TlInP2 (space group I-42d)
functional: r²SCAN+rVV10
volume: 26.4 A^3/atom

monoclinic KCuSi4O9 (space group No. 12)
functional: r2SCAN
volume: 15.7 A^3/atom

VMoAl3Si (space group C2)
functional: r2SCAN
volume: 14.6 A^3/atom

tetragonal SmNi4Sn2 (space group No. 140)
functional: r2SCAN
volume: 16.2 A^3/atom